LAK predicts that Cl on O's site in a stack of amorphous HfO2 and amorphous SiO2 between TiN(001) electrodes with 1.7 more O per nm² (2.4 Å from the electrode's outer plane at interface 1 (with the amorphous HfO2), at a site bonded to 2 Hf + 1 Ti, 8.6×10¹³ per cm²) (remark: one site in one model; includes a wider rearrangement of the stack; only its sign was checked against measurements) has a shift of the electron barrier (positive if the effective work function rises) of -0.29 eV.
r2SCAN+rVV10//rev-vdW-DF2 predicts that the splitting of SiH3SiH2* into SiH3* and SiH2* on the scandium/silicon-terminated (010) face of ScSi (c the shortest axis, b the longest) (remark: not checked against measurements; the program warned about an electronic state) has a reaction energy (each species adsorbed separately) of -0.05 eV.